Within DFT (r2SCAN), the recoil ejection of F from the surface of α-quartz SiO2(0001) with 9.7 F per nm² (kick along the outward normal to the F atom, which has 1 F-Si bond to the surface and is outermost, 1.44 nm² cell at 0 K) (remark: on a coarse k-mesh that may miss the band edges) is found to have a calculated slab band gap before the recoil of 6.63 eV.